DFT results

[DFT-r2SCAN] cubic ZnTe (zinc telluride) (space group F-43m), slip by 1/2[110] on the (001) plane, d = 1.53 Å between the atomic planes on either side of the cut (remark: not checked against measurements): unstable SFE with both in-plane and out-of-plane relaxation = 1391 mJ/m², normalized displacement at the GSFE curve maximum, with sideways relaxation also allowed = 0.5